DFT results

Mg3Zn2O5 (R-3m), Bi substituting for Zn, 1 in 14 by DFT (PBEsol) => ΔE$_{sub}$ 4.06 eV
Ga3AsBi2 (Cm), neutral Bi-on-Ga antisite (next to 2 As and 2 Bi), 30-atom cell by DFT (PBE) => density of states within about 0.4 eV of the Fermi energy 0.088 states/eV per atom